We ran PW91 on NaMnCl4 (space group Cmmm) (remark: doubtful: it includes the strain energy of another functional's geometry) and found that its formation energy is -1.33 eV/atom. We ran revPBE on Zn2Ta2O7 (space group Fd-3m) and found that its computed minimum vertical band gap is 2.240 eV.